Calculated properties

Crystal, Case, Theory, Shortest bond from adsorbate Mo to surface Mo [Å], Shortest bond from adsorbate C to surface Mo [Å], Shortest bond from adsorbate H to surface Mo [Å], Longest C-C bond length within the adsorbate [Å], Longest Mo-C bond length within the adsorbate [Å], Longest Mo-H bond length within the adsorbate [Å]
MoH2Cp2 adsorbed on Mo(110) precovered with 4.6 NH per nm², 1.75 nm² cell, rev-vdW-DF2, 2.70, 2.17, 1.92, 1.50, 2.42, 2.12